First-principles data

aminated monoclinic HfO2(001), with 3.8 bridging NH2 and 3.8 bridging OH per nm², surface Hf atom (bonded to 5 O and N, and to Cl of the adsorbate; 1.2 Å below the adsorbate-free surface's top heavy atom) beside reacted SiMe3Cl (split into C3H9Si (on N) and Cl (on Hf)), coverage 0.95 per nm²
functional: r2SCAN on r2SCAN+rVV10 geometries
remark: the surface is metastable, as it has a lower form; other products may be lower
Bader charge of Hf (ground state): 2.59 e
Bader charge of Hf (with the core hole, counting its charge): 2.71 e